DFT results

1. trigonal CuTiSe<sub>2</sub> (#164): GGA-PBE heat of formation -0.70 eV per atom